First-principles data

compound  functional  remark  result
single Mg atom on freestanding pristine monolayer 1H-TaS2  rev-vdW-DF2  not checked against measurements  barrier to cross the sheet from its landing position 4.23 eV
one In atom on defect-free freestanding single-layer InSe  HSE06+rVV10 on r2SCAN+rVV10 geometries  not checked against measurements  barrier to cross the sheet from its landing position 1.73 eV
one Ti atom on suspended single-layer 1H-MoSe2 with a vacancy cluster of one Mo plus three nearest-neighbour Se atoms, cut from the top face  RPBE on r2SCAN+rVV10 geometries  not checked against measurements; assumes that the spin changes freely; leaving the opening costs more  out-of-plane diffusion barrier across the sheet from the top side, from the landing site 1.15 eV; energy barrier for penetration through the sheet from below, measured from the landing site 1.14 eV
single Fe atom on freestanding 1H-MoS2 monolayer with two adjacent S column vacancies (four S atoms missing)  RPBE on r2SCAN+rVV10 geometries  not checked against measurements; assumes that the spin changes freely; leaving the opening costs more  barrier to cross the sheet from its landing position 1.79 eV
one Y atom on free-standing monolayer h-BN with a six-atom hole (one ring) whose 6 rim atoms each carry one H  HSE06+rVV10 on r2SCAN+rVV10 geometries  not checked against measurements; assumes that the spin changes freely  barrier to cross the sheet from its landing position 0.76 eV
one Au adatom on free-standing monolayer 1H-MoS2 with a pore made by emptying the three S columns around one ring  RPBE on r2SCAN+rVV10 geometries  not checked against measurements; leaving the opening costs more  barrier to cross the sheet from its landing position 1.94 eV
single Ir atom on freestanding pristine monolayer 1H-NbS2  RPBE on rev-vdW-DF2 geometries  not checked against measurements; a trap on the path costs more to leave  barrier to cross the sheet from its landing position 2.14 eV
1T-PtSe2 monolayer, free-standing, with adjacent upper-face and lower-face Se vacancies at minimum separation and one Co atom  r2SCAN+rVV10  not checked against measurements; leaving the opening costs more  barrier to cross the sheet from its landing position 0.86 eV
isolated Cu atom on suspended graphene with a 555-777 reconstructed double vacancy  r2SCAN+rVV10  not checked against measurements  barrier to cross the sheet from its landing position 3.36 eV
one Fe atom on free-standing pristine monolayer 1T-HfSe2  rev-vdW-DF2 on r2SCAN+rVV10 geometries  not checked against measurements  barrier to cross the sheet from its landing position 1.93 eV
one Mo atom on free-standing monolayer 1H-WSe2 with a vacancy of one W and all its six Se neighbours  HSE06+rVV10 on r2SCAN+rVV10 geometries  not checked against measurements; the empty opening is metastable; leaving the opening costs more  barrier to cross the sheet from its landing position 0.13 eV
1T-ZrS2 monolayer, free-standing, with adjacent upper-face and lower-face S vacancies at minimum separation and one Sn atom  r2SCAN+rVV10  not checked against measurements; may not be converged; the empty opening is metastable; assumes that the spin changes freely  barrier to cross the sheet from its landing position 0.58 eV
Mn adatom on suspended graphene with a 5-7 tilt grain boundary (misorientation angle 21.8°)  r2SCAN+rVV10  not checked against measurements; assumes that the spin changes freely  barrier to cross the sheet from its landing position 5.19 eV
single Li atom on free-standing graphene with a V_C monovacancy, 4% biaxial tensile strain  r2SCAN+rVV10  not checked against measurements  barrier to cross the sheet from its landing position 1.71 eV
lone iron atom on a free-standing one-layer 1T-ZrS2 membrane with one missing S atom in the top face  r2SCAN+rVV10  not checked against measurements  out-of-plane diffusion barrier across the sheet from the top side, from the landing site 1.35 eV; energy barrier for penetration through the sheet from below, measured from the landing site 2.01 eV
one Cu atom on free-standing pristine monolayer 1H-WSe2  rev-vdW-DF2 on r2SCAN+rVV10 geometries  not checked against measurements  barrier to cross the sheet from its landing position 2.35 eV
one palladium atom on an unsupported hexagonal BN monolayer with a 21.8° tilt boundary of five- and seven-membered rings, with N-N bonds  HSE06+rVV10 on r2SCAN+rVV10 geometries  not checked against measurements  out-of-plane diffusion barrier across the sheet from the top side, from the landing site 3.94 eV; energy barrier for penetration through the sheet from below, measured from the landing site 3.93 eV
single Zr atom on suspended graphene with a hexavacancy (one C6 ring missing) whose 6 rim atoms are each saturated with one F  rev-vdW-DF2 on r2SCAN+rVV10 geometries  not checked against measurements; a trap on the path costs more to leave  barrier to cross the sheet from its landing position 0.29 eV
single Ta atom on freestanding 1H-WS2 monolayer with an S divacancy formed by removing the top and bottom S atoms of one column  r2SCAN+rVV10  not checked against measurements  barrier to cross the sheet from its landing position 4.15 eV
one Sn atom on free-standing monolayer 1H-WSe2 with two neighbouring Se vacancies in the upper face  HSE06+rVV10 on r2SCAN+rVV10 geometries  not checked against measurements  out-of-plane diffusion barrier across the sheet from the top side, from the landing site 5.33 eV; energy barrier for penetration through the sheet from below, measured from the landing site 3.00 eV
Ti adatom on a free-standing 1H-WS2 monolayer containing a single top-layer S vacancy  rev-vdW-DF2 on r2SCAN+rVV10 geometries  not checked against measurements  out-of-plane diffusion barrier across the sheet from the top side, from the landing site 4.70 eV; energy barrier for penetration through the sheet from below, measured from the landing site 2.16 eV
one Sb atom on free-standing 1H-MoS2 single layer with one column of S (upper and lower) substituted by O  RPBE on r2SCAN+rVV10 geometries  not checked against measurements; the saddle is unconfirmed; assumes that the spin changes freely  barrier to cross the sheet from its landing position 6.46 eV
one Cd atom on free-standing graphene with a divacancy whose 4 rim atoms are replaced by N  rev-vdW-DF2 on r2SCAN+rVV10 geometries  not checked against measurements; leaving the opening costs more  barrier to cross the sheet from its landing position 0.79 eV
one Pd atom on free-standing pristine monolayer 1H-MoS2, at 6% biaxial tension  HSE06+rVV10 on r2SCAN+rVV10 geometries  not checked against measurements; assumes that the spin changes freely  barrier to cross the sheet from its landing position 1.96 eV
one Ti adatom on freestanding perfect h-BN monolayer with the in-plane lattice expanded by 2% biaxially  RPBE on r2SCAN+rVV10 geometries  not checked against measurements; assumes that the spin changes freely  barrier to cross the sheet from its landing position 4.58 eV
one Ca atom on a freestanding ML h-BN membrane with a single B-site vacancy (V_B)  rev-vdW-DF2 on r2SCAN+rVV10 geometries  not checked against measurements; leaving the opening costs more  barrier to cross the sheet from its landing position 3.21 eV
single Ti atom on free-standing graphene with a V_C monovacancy, 4% biaxial tensile strain  HSE06+rVV10 on r2SCAN+rVV10 geometries  not checked against measurements; the saddle is unconfirmed; leaving the opening costs more  barrier to cross the sheet from its landing position 2.65 eV
one Ni atom on defect-free freestanding single-layer GaS  HSE06+rVV10 on r2SCAN+rVV10 geometries  not checked against measurements; a trap on the path costs more to leave  barrier to cross the sheet from its landing position 0.78 eV
lone platinum (Pt) atom on free-standing monolayer h-BN with an isolated B vacancy, lattice stretched 4% in both in-plane directions  RPBE on r2SCAN+rVV10 geometries  not checked against measurements; leaving the opening costs more  barrier to cross the sheet from its landing position 0.91 eV
one Mo atom on unsupported 1H-MoS2 monolayer at 6% biaxial tensile strain with a closest pair of S vacancies split between the two faces  RPBE on r2SCAN+rVV10 geometries  not checked against measurements; assumes that the spin changes freely; leaving the opening costs more  barrier to cross the sheet from its landing position 1.18 eV
isolated V atom on free-standing monolayer h-BN with a four-atom hole (one N and its 3 neighbours) passivated by one H on each of its 6 rim atoms  RPBE on r2SCAN+rVV10 geometries  not checked against measurements  barrier to cross the sheet from its landing position 1.01 eV
one bismuth adatom on free-standing graphene bearing a Stone-Wales defect  rev-vdW-DF2 on r2SCAN+rVV10 geometries  not checked against measurements  barrier to cross the sheet from its landing position 8.30 eV